[r²SCAN] intermetallic BaCaAl in I4mm, tetragonal: nearest-neighbour Ca–Al distance = 3.22 Å, nearest-neighbour Ba–Al distance = 3.57 Å
[r²SCAN] zirconium titanium cobalt arsenide (Zr3Ti3CoAs2) in P-62m, hexagonal: N(EF) = 1.01 per eV per atom
[HSE] potassium lithium vanadium chloride (KLi2VCl6) in R-3, rhombohedral: size of the largest magnetic moment inside any vanadium atomic sphere = 1.76 μB
[r2SCAN+U] neodymium nickel oxide (NdNiO3) in Pnma, orthorhombic: L* value = 46, CIELAB a* = 10, CIELAB yellow-blue coordinate b* = 7, CIELAB chroma C* = 12